DFT results

ωB97M-V//ωB97X-D3(BJ) gives the gas-phase dissociation TiH2Cl⁺ (rearranged) → TiH2⁺ (rearranged) + Cl (remark: not checked against measurements; unsure, as CCSD(T) disagrees) a ΔE of dissociation at 0 K of 4.14 eV. ωB97M-V//ωB97X-D3(BJ) gives the gas-phase dissociation tfac⁻ → CH3C(O)CHCCF3⁻ + O (parent molecule: the neutral radical of the trifluoroacetylacetonato ligand) (remark: not checked against measurements) a ΔE of dissociation at 0 K of 6.23 eV.